[r²SCAN] an O vacancy with added H near the interface of SiO2 on the polar faces of GaN, 1.2 Å into the amorphous SiO2 from interface 1, the Ga face, (0001), of GaN against SiO2 (remark: one site in one model; includes a wider rearrangement of the stack; not checked against measurements): detachment energy of hydrogen as a free atom, with the charge state staying at +1 = 3.51 eV, binding energy relative to an isolated H atom with the Fermi level at midgap of GaN (positive = bound) = 2.76 eV, H binding energy relative to the gas-phase atom (positive when bound, electron chemical potential at the GaN CBM) = 2.75 eV
[PBEsol on rescaled r2SCAN geometries] Pt (platinum) [Fm3̄m], point defect Pᵢ, 1 bar P2 atmosphere, in the absence of compound formation (remark: not checked against measurements; run without spin, though r2SCAN would give the crystal moments): log10 of the phosphorus solubility (atoms per host atom) at 400 °C = -3.3, log10 of the phosphorus solubility (atoms per host atom) at 800 °C = -3.9
[HSE] monoclinic hafnium oxide, La_Hf-Al_Hf, charge -1, spin 1/2, about C1 symmetry, nucleus: Al with 6 O at 1.85 to 2.22 Å, part of the defect, 1.87 Å from the atom with the most spin (remark: this charge is never the stable one; the isotropic part lacks core polarization): a_iso(²⁷Al) = -12.2 MHz, b(²⁷Al) = (A∥ − A_iso)/2 = 0.83 MHz
[r2SCAN ΔSCF on r2SCAN+rVV10 geometries] (0001) surface of β-Si₃N₄ with NH₂ and NH coverages of 6.0 and 6.0 nm⁻², Mo atom (in a molecule with no bond to the surface; bonded to 4 N) of intact adsorbed Mo(NtBu)2(NMe2)2, adsorbed at an areal density of 0.67/nm² (remark: its lab check passed, but had no case like this; its calibration, in a metal, may not carry over; less sure for a transition metal in a compound): EB(Mo 3d5/2) (adsorbate-free surface E_vac = 0, calibrated to one experimental line) = 234.68 eV